C3H6O2 (P2_1/c, monoclinic) by r²SCAN+rVV10 -> hole mass (at 16° from [101]) 4.0 m_e, hole mass (along b) 4.4 m_e, hole mass (at 35° from [10−1]) 31 m_e
Ga3O3N (R-3m, rhombohedral) by r2SCAN -> hole mass (in the ab plane) 1.9 m_e, hole mass (along c) 14 m_e
LiNbBr6 (R-3, rhombohedral) by r²SCAN+rVV10 -> hole mass (in the ab plane) 2.8 m_e, hole mass (along c) 0.49 m_e
Ba2(BO3)Cl (P-3m1, trigonal) by r2SCAN -> hole mass (in the ab plane) 1.2 m_e
strontium acetylide (Immm, orthorhombic) by r2SCAN -> hole mass (along b) 0.56 m_e, hole mass (along a) 1.8 m_e, hole mass (along c) 17 m_e
CaCuAsO4 (Imma, orthorhombic) by r2SCAN -> hole mass (along a) 0.59 m_e, hole mass (along c) 3.1 m_e, hole mass (along b) 5.5 m_e
PdAuF5 (P-1) by r2SCAN -> hole mass (at 3° from a) 0.34 m_e, hole mass (at 13° from [01−1]) 2.3 m_e, hole mass (at 9° from [111]) 10 m_e
KCuHgS2 (P2/c, monoclinic) by r²SCAN+rVV10 -> hole mass (at 3° from the normal to the bc plane) 0.81 m_e, hole mass (along b) 1.2 m_e, hole mass (at 3° from c) 1.8 m_e
rhodium bromide (C2/m, monoclinic) by r²SCAN+rVV10 -> hole mass (at 8° from a) 1.4 m_e, hole mass (along b) 1.9 m_e, hole mass (at 8° from the normal to the ab plane) 3.1 m_e
C10H4Cl8N2Zn (P42nm) by r²SCAN+rVV10 -> hole mass (in the ab plane) 46 m_e, hole mass (along c) 7.5 m_e
C8H7ClO2S (P2_1/c, monoclinic) by r²SCAN+rVV10 -> hole mass (at 10° from a) 5.4 m_e, hole mass (at 10° from the normal to the ab plane) 26 m_e, hole mass (along b) 49 m_e
Sr2SnIrO6 (P21/c) by r2SCAN -> hole mass (along c) 2.2 m_e, hole mass (along b) 2.8 m_e, hole mass (normal to the bc plane) 39 m_e